| formula | symmetry | system | functional | lattice constant a [Å] | lattice constant b [Å] | lattice constant c [Å] | mean distance from the doped site to its 4 nearest neighbours [Å] | change in volume per atom [%] |
|---|---|---|---|---|---|---|---|---|
| SnHfSi2O7 | #5 | B_{Si} center, 25% B-doped | r2SCAN | 6.896 | 8.892 | 4.219 | 1.495 | -9.306 |